LDA predicts that (Ca, Si)-codoped w-AlN with Ca on 16.7% and Si on 16.7% of cation sites ((0001) film, -1% biaxial strain, one Al32Ca8Si8N48 SQS, single-domain) (remark: the same calculation in r2SCAN+rVV10 missed its lab check; functionals disagree widely) has a piezoelectric constant d33,f of a clamped film (along its normal) of 3.68 pm/V.